According to optB88-vdW//r2SCAN+rVV10, the reaction Hf(OiPr)4 → Hf(OiPr)3* + OiPr* (Hf(OiPr)4 = tetraisopropoxohafnium) at a full inhibitor layer of butanethiol (bound by BuSH → C4H9S* + ½ H2; 5.7 per nm²) on bare Ru(0001) surface (1.57 nm² cell) (remark: not checked against measurements; a surface atom is drawn up, over an unknown barrier; from a constrained structure, not a true saddle; its electronic state is in doubt) has an apparent barrier (transition state vs. separated reactants) of 6.97 eV, an E$_{TS}$ − E$_{IS}$, with the adsorbed state as initial state (IS) of 8.09 eV and a change in transition-state energy due to the inhibitor (inhibited − uninhibited, most favorable site on each) of 9.30 eV.
According to harmonic transition-state theory on optB88-vdW//rev-vdW-DF2, SiH$_{2}$OH(a) → SiH$_{2}$(a) + OH(a) on the (110) face of CsCl-prototype RuSi terminated by both Ru and Si (remark: the same calculation in rev-vdW-DF2 missed its lab check on barriers; the saddle is mainly another motion than the bond's breaking) has a log10 of the forward rate coefficient in s⁻¹ at 200 °C of 0.7, a log10 of the forward rate coefficient in s⁻¹ at 300 °C of 2.9, a log10 of the forward rate coefficient in s⁻¹ at 400 °C of 4.4 and a base-10 logarithm of the per-site reverse rate constant in s⁻¹ at 300 °C and unit coverages of 9.0.
According to scalar-relativistic Hartree-Fock, the B–Sb pair (neutral atoms, isolated) (lowest electronic state found, head-on collision, by centre-of-mass energy) (remark: not checked against measurements) has a distance of closest approach at 1 eV of 1.717 Å, a distance of closest approach at 3 eV of 1.607 Å, a distance of closest approach at 10 eV of 1.391 Å, a distance of closest approach at 30 eV of 1.132 Å, a distance of closest approach at 100 eV of 0.841 Å and a distance of closest approach at 300 eV of 0.618 Å.
According to HISS, an O vacancy near the SiO$_{2}$/Al$_{0.25}$Ga$_{0.75}$N interface, polar faces of Al$_{0.25}$Ga$_{0.75}$N (1.0 Å into the amorphous SiO2 from interface 1, the metal face, (0001), of Al0.25Ga0.75N against SiO2, total charge +1, reaction: H in the O vacancy → the vacancy + H on a nearby anion) (remark: one path at one site in one model; not checked against measurements) has an activation energy of the forward reaction of 2.12 eV, a reverse activation energy of 0.21 eV and a reaction energy ΔE$_{r}$ (E$_{FS}$ − E$_{IS}$) of 1.91 eV.
At the HSE06 hybrid DFT level, interstitial hydrogen paired with a substitutional boron impurity in germanium-I (in its lowest form at each charge) shows a V$_{rel}$ (q = 0) of -10.2 Å³, a rate of change of formation energy with (001) in-plane biaxial tensile strain at charge 0 of 60 meV/%, a strain sensitivity of the defect formation energy under [110] uniaxial tensile stress, signed minimum over orientations (q = 0) of 10 meV/% and a maximum ∂E$_{form}$/∂ε over orientations, uniaxial tension along [110] with lateral relaxation, charge state 0 of 48 meV/%.
At the PBEsol (partly with r2SCAN force constants) + T-matrix and Boltzmann transport level, a nickel-for-silicon substitution in 4H-silicon carbide (4H polytype, hexagonal (h) Si site, charge -1, 3 unpaired electrons, no free-carrier scattering, 1e20 defects/cm³) (remark: the same calculation in r2SCAN missed its lab check on dopants that give free carriers; the defect's scattering is probably a little low; leaves out scattering by the defect's spin or reorientation; from a small supercell, whose images affect the defect strongly) shows a mode-averaged phonon-defect scattering rate at 2 THz with only the interatomic force constants (IFCs) perturbed of 0.062 ns⁻¹, a mode-averaged phonon-defect scattering rate at 3 THz with only the interatomic force constants (IFCs) perturbed of 0.33 ns⁻¹, a mode-averaged phonon-defect scattering rate at 4 THz with only the interatomic force constants (IFCs) perturbed of 1.1 ns⁻¹, a mode-averaged phonon-defect scattering rate at 6 THz with only the interatomic force constants (IFCs) perturbed of 11 ns⁻¹, a mode-averaged phonon-defect scattering rate at 8 THz with only the interatomic force constants (IFCs) perturbed of 96 ns⁻¹ and a mode-averaged phonon-defect scattering rate at 12 THz with only the interatomic force constants (IFCs) perturbed of 76 ns⁻¹.
According to PBEsol + SOC + Boltzmann transport, MnP-type PtSi(010) roughened by 0.5 monolayer of its own atoms on random lattice sites (mean of 2 samples, 134 Å² surface cell) (remark: the same calculation in r2SCAN missed its lab check on pure metals) has a 1 − p, with p the Fuchs specularity parameter (0 for specular reflection) of 0.838, a ⟨Δρ·d⟩ per surface, average over current directions, thick film of 23.26 μΩ cm nm, a one surface's contribution to (ρ − ρ$_{0}$)d in a thick film with current along [100] of 22.04 μΩ cm nm and a one surface's contribution to (ρ − ρ$_{0}$)d in a thick film with current along [001] of 24.46 μΩ cm nm.
At the HSE06 hybrid DFT level, wurtzite ZnS with Cd on 25% of the cation sites (stress-free, one quasi-random Zn36Cd12S48 cell, single domain) (remark: not checked against measurements) shows an e33 of 0.23 C/m2, an e31 of -0.16 C/m2, an e15 of -0.12 C/m2 and a substrate-clamped piezoelectric coefficient (e$_{31}$,f) of -0.24 C/m2.
At the DFT (PBEsol) level, LuHCl (R$\bar{3}$m, no. 166) (r2SCAN structure) (remark: without dispersion, so weakly bound layers or chains may lie too far apart) shows an a-axis ρ₀λ figure of merit in the constant-mean-free-path approximation of 46.7 ×10⁻¹⁶ Ω m², a resistivity–mean free path product for transport along c, constant-λ approximation of 1310 ×10⁻¹⁶ Ω m² and a ratio λ/⟨σ⟩ of mean free path to direction-averaged conductivity (constant λ) of 68.9 ×10⁻¹⁶ Ω m².
According to PBE0-D3(BJ)//ωB97X-D3(BJ), gaseous MoCl3Br2 (name: dibromotrichloromolybdenum) (remark: not checked against measurements) has a vertical ionization energy of 9.04 eV, a vertical electron affinity of 3.64 eV, an adiabatic electron affinity of 4.16 eV and an anion VDE of 4.23 eV.
At the r2SCAN+rVV10 level, H2Se adsorbed on bare Cu(111) (coverage 1.14 per nm², intact) (remark: this method missed its lab check) shows an adsorption energy, negative when adsorption is favourable of -0.64 eV.
At the RPBE on rescaled r2SCAN geometries level, a freestanding 3.08-nm-thick (111)-oriented thin film of silver (Ag) (Fm$\bar{3}$m, no. 225) (13 atomic layers) (remark: this method missed its lab check on elements' work functions) shows a Φ of 4.17 eV.
According to HSE06 hybrid DFT, an As atom (bonded to 1 H at 1.51 Å and 3 Ga at 2.44 to 2.52 Å; 1.3 Å into the GaAs from the interface) in a stack of HfO$_{2}$ on (110)-oriented GaAs (remark: one small model of the interface) has a ground-state IAO charge of As of -0.06 e.
According to DFT (PBEsol), BaNi$_{2}$P$_{4}$ (Immm, no. 71) (r2SCAN structure, axes a < b < c) has a mean Fermi velocity v$_{F}$ of 5.66 ×10⁵ m/s.
At the r2SCAN+rVV10 level, one Ir atom on free-standing pristine monolayer h-BN, at 6% biaxial tension (at the transition state for passing through) shows a normal distance to the central plane of the 2D layer of 0.29 Å, an electrons lost by Ir according to Bader charge analysis of -0.15 e, a Hirshfeld spin moment of Ir of 0.67 μ_B, a total spin magnetic moment of 1 μ_B, a nearest-neighbor Ir–B distance of 1.88 Å and a nearest-neighbor Ir–N distance of 1.92 Å.
According to RPBE//PBE0-D3(BJ), the gas-phase reaction Ru(cymene)(chd) → Ru(cyclo[C(CH3)CHCHC(CHCH3)CHCH])(chd) + CH3 (chd: 1,3-cyclohexadiene, cymene: p-cymene) (remark: not checked against measurements) has an enthalpy of reaction at 298 K of 264.9 kJ mol⁻¹.
According to rev-vdW-DF2 with HSE06 band edges, a carbon-for-dysprosium substitution in cubic dysprosia (on the 24d site with 6 O neighbours at a mean 2.28 Å, with the pure elements as reservoirs) (remark: the guest's 4f shell is frozen; not checked against measurements) has a defect formation energy at mid-gap of 8.45 eV and a ground-state defect charge for E$_{F}$ − E$_{V}$ = E$_{g}$/2 of 1 e.
At the ωB97M-V/SMD//B3LYP-D4 with no outer waters level, [Mn(C$_{3}$H$_{2}$O$_{4}$)(H$_{2}$O)$_{4}$]⁰(aq) (octahedral, sextet, ligand bound by 2 carboxyl O; ligand, in any protonation state: malonate) shows a lowest Wiberg bond index (WBI) among the Mn–carboxyl O bonds of 0.20, a WBI_max for Mn–O(carboxyl) of 0.21, a lowest Mn–OH2 Wiberg bond index of 0.13 and a largest Mn–water Wiberg bond order of 0.14.
According to ωB97M-V/SMD//B3LYP-D4 with no outer waters, [CrF(OH)$_{2}$(H$_{2}$O)$_{3}$]⁰(aq) (octahedral, quartet) has a highest occupied molecular orbital (HOMO) energy of -9.505 eV, an E$_{LUMO}$ (possibly a diffuse state) of 0.598 eV, a solvation free energy (continuum model) of -157.4 kJ mol⁻¹ and a dipole magnitude of 3.29 D.
According to RPBE//r2SCAN+rVV10, the etch step (*Si)2SiCl2 + Cl(g) → (*Si)SiCl3 + *Si• (Cl• breaking the Si-Si back bond; once the site has reacted with 1 HCl) on Si(100)-(2×1), with one H on each dimer atom (1.18 nm² cell) (remark: not checked against measurements; the radical is already chemically bound; without the halogen atom's spin-orbit coupling) has a binding energy of the reactant on the surface before reaction (negative if bound) of -0.89 eV.
According to scalar-relativistic MP2, the Ar–Co pair (neutral atoms, isolated) (lowest electronic state found, head-on collision, by centre-of-mass energy) (remark: not checked against measurements; less sure, as one determinant describes the pair poorly) has a distance of closest approach at 3 eV of 1.742 Å and a distance of closest approach at 3000 eV of 0.327 Å.
At the r2SCAN with HSE06 band edges + a polaron self-interaction correction level, a tantalum-for-titanium substitution in rutile (titanium dioxide) (remark: such peaks were too low in GaN; this method missed its lab check on levels) shows an E$_{em}$ (radiative h⁺ capture, initial charge 0) of 2.58 eV.
According to HSE06 hybrid DFT, an indium vacancy in c-indium(III) oxide (charge 0, spin 1/2, on the In site with 6 O at a mean 2.19 Å, about C2 symmetry, nucleus: O with 1 O at 1.31 Å and 1 In at 2.47 Å, with the most spin, mean of 2 alike) (remark: the sign means little, as η is near 1) has a ¹⁷O C$_{Q}$ of -14.0 MHz and a η$_{Q}$ of 0.96.
At the LAK on r2SCAN geometries level, an O atom (bonded to 2 Ga and 1 Zn; 3.45 Å from the defect) at interstitial H (charge +1; as a hydroxyl; nearest metals Zn at 2.5 Å, Ga at 2.5 Å, Zn at 2.5 Å, Ga at 2.7 Å and Zn at 3.0 Å) in amorphous InGaZnO4 of low density (5.53 g/cm³) (remark: such values missed their lab check; a learned potential made the glass) shows a ¹⁷O QCC (C_Q) of 4.91 MHz.